[OFR2] TaV5C4 in C2/m: electronic density of states near the Fermi level (within about 0.2 eV) = 0.578 states/eV per atom
[MS0] LaTa3O9 in Pnma, neutral Ta-on-La antisite, 52-atom cell (remark: doubtful: the moment doesn't fit the electron count, so bands are partly filled on this k-mesh): total magnetic moment per cell = 1.081 μ_B, maximum site-projected spin moment = 0.705 μ_B
[SevenNet-0 (machine-learned potential)] RhCo2Pt in I-4m2, (100) surface, 3.7 Å film: specific surface energy = 1.9 J/m^2
[r2SCAN meta-GGA] ZrPdGe in Pnma: E_form = -1.0 eV/atom